{"formula": "BP (F-43m) with 6.25% of the P atoms replaced by Te (2.7×10²¹ cm⁻³)", "case": "neutral dopants in a periodic supercell, undoped r2SCAN lattice parameters, without SOC", "xc": "HSE06 on r²SCAN geometries", "remark": "this method missed its lab check", "Fermi level above the valence band edge [eV]": 2.302, "optical effective mass of the electrons [m_e]": 0.427, "unscreened plasma energy [eV]": 2.94}
{"formula": "P-doped Si3Ge (P-4m2, 0.521% of Si sites substituted, 1.9×10²⁰ cm⁻³)", "case": "ordered alloy, periodic array of neutral dopants, site next to 4 Si, undoped r2SCAN lattice, site symmetry -42m, no SOC", "xc": "r2SCAN meta-GGA", "remark": "the same calculation in HSE06 missed its lab check; another form is close in energy, and other methods may prefer it; the sampled k-points may miss some valleys", "Fermi level above the valence band edge [eV]": 0.772, "optical effective mass of the electrons [m_e]": 0.451, "unscreened plasma energy [eV]": 0.759}
{"formula": "BP (F-43m) with 3.12% of the B atoms replaced by Ge (1.3×10²¹ cm⁻³)", "case": "neutral dopants in a periodic supercell, undoped r2SCAN lattice parameters, without SOC", "xc": "HSE06 on r²SCAN geometries", "remark": "this method missed its lab check", "Fermi level above the valence band edge [eV]": 2.118, "optical effective mass of the electrons [m_e]": 0.401, "unscreened plasma energy [eV]": 2.15}
{"formula": "MgZnO2 (Pmc21) with 6.25% of the Mg sites occupied by Mo (1.3×10²¹ cm⁻³)", "case": "ordered alloy, periodic array of neutral dopants, at the undoped r2SCAN lattice, site symmetry 1, no spin-orbit coupling", "xc": "r2SCAN meta-GGA", "remark": "the same calculation in HSE06 missed its lab check; another form is close in energy, and other methods may prefer it", "Fermi level above the valence band edge [eV]": 3.696, "rise of the absorption edge [eV]": 1.039, "optical effective mass of the electrons [m_e]": 0.565, "unscreened plasma energy [eV]": 1.80}
{"formula": "Ga-site-doped GaAs (F-43m) with 3.4×10²⁰ Hf atoms per cm³ (1.56% of that sublattice)", "case": "neutral dopants in a periodic supercell, undoped r2SCAN lattice parameters, without SOC", "xc": "r2SCAN meta-GGA", "remark": "the same calculation in HSE06 missed its lab check; the sampled k-points may miss some valleys; dopant states pin the Fermi level, so the carrier count is an estimate", "Fermi level above the valence band edge [eV]": 1.313, "rise of the absorption edge [eV]": 0.412}
{"formula": "3C-SiC (F-43m) with S on 3.12% of the C sites (1.5×10²¹ cm⁻³)", "case": "periodic array of neutral dopants, at the undoped r2SCAN lattice, no spin-orbit coupling", "xc": "LAK on r²SCAN geometries", "remark": "the same calculation in HSE06 missed its lab check; the Fermi level is uncertain", "Fermi level above the valence band edge [eV]": 2.727}
{"formula": "MgZnO2 (Pmc21) with 6.25% of the Mg sites occupied by Ga (1.3×10²¹ cm⁻³)", "case": "atomically ordered alloy, neutral dopants on a regular lattice, r2SCAN cell of the dopant-free crystal, SOC off", "xc": "TASK on r²SCAN geometries", "remark": "the same calculation in HSE06 missed its lab check", "Fermi level above the valence band edge [eV]": 4.557, "rise of the absorption edge [eV]": 0.790, "optical effective mass of the electrons [m_e]": 0.519, "unscreened plasma energy [eV]": 1.88}
{"formula": "SnO2 (P42/mnm) with a substitutional iodine concentration of 1.1×10²¹ cm⁻³ (2.08% of the oxygen positions)", "case": "neutral-dopant supercell, cell held at the pristine r2SCAN lattice, mirror-only site symmetry, spin-orbit coupling omitted", "xc": "r2SCAN meta-GGA", "remark": "the same calculation in HSE06 missed its lab check; another form is close in energy, and other methods may prefer it; the Fermi level is uncertain", "Fermi level above the valence band edge [eV]": 3.259, "rise of the absorption edge [eV]": 1.665}
{"formula": "Zn2SnO4 (P4122) with 6.25% Al substitution for Zn (1.5×10²¹ cm⁻³)", "case": "neutral dopant in a periodic supercell, site coordinated by 6 O, undoped r2SCAN lattice parameters, site symmetry 2, without SOC", "xc": "LAK on r²SCAN geometries", "remark": "the same calculation in HSE06 missed its lab check", "Fermi level above the valence band edge [eV]": 3.606, "rise of the absorption edge [eV]": 1.338, "optical effective mass of the electrons [m_e]": 0.476, "unscreened plasma energy [eV]": 2.11}
{"formula": "2H-CdS (P6₃mc) doped with Br at 6.25% of the S sites (1.2×10²¹ Br per cm³)", "case": "periodically repeated neutral impurity, at the pure host's r2SCAN+rVV10 lattice constants, SOC not included", "xc": "LAK on r²SCAN geometries", "remark": "the same calculation in HSE06 missed its lab check", "Fermi level above the valence band edge [eV]": 3.202, "rise of the absorption edge [eV]": 1.436, "optical effective mass of the electrons [m_e]": 0.517, "unscreened plasma energy [eV]": 1.82}
{"formula": "cubic BN (F-43m) doped with Si on 1.56% of the B sites (1.3×10²¹ cm⁻³)", "case": "neutral dopants in a periodic supercell, undoped r2SCAN lattice parameters, without SOC", "xc": "LAK on r²SCAN geometries", "remark": "the same calculation in HSE06 missed its lab check", "Fermi level above the valence band edge [eV]": 5.839, "optical effective mass of the electrons [m_e]": 0.428, "unscreened plasma energy [eV]": 2.07}
{"formula": "AlAs (F-43m) with 6.25% of the As atoms replaced by Se (1.4×10²¹ cm⁻³)", "case": "neutral dopants in a periodic supercell, undoped r2SCAN lattice parameters, without SOC", "xc": "TASK on r²SCAN geometries", "remark": "the same calculation in HSE06 missed its lab check", "Fermi level above the valence band edge [eV]": 2.959, "optical effective mass of the electrons [m_e]": 0.407, "unscreened plasma energy [eV]": 2.15}